formula & space group & case & method & atomic volume [Å³/atom] \\
\hline
monoclinic Ni$_2$PAsS$_2$ & P2$_1$, #4 & (001)-plane biaxial strain: -2% & PET-OMat-S (machine-learned potential) & 14.5 \\